Computed values

| Compound | Case | Theory | Remark | Fermi contact term for ⁶⁹Ga [MHz] | Dipolar hyperfine coupling T(⁶⁹Ga) (A∥ = A_iso + 2T) [MHz] |
|---|---|---|---|---|---|
| α-GaN | zinc–indium defect pair (Zn_Ga–In_Ga), charge 0, spin 1/2, about Cs symmetry, nucleus: Ga with 4 N at 1.91 to 1.95 Å, 3.8 Å from the atom with the most spin, mean of 2 alike | PBEsol on HSE06 geometries | the isotropic part lacks core polarization | -22.0 | -0.99 |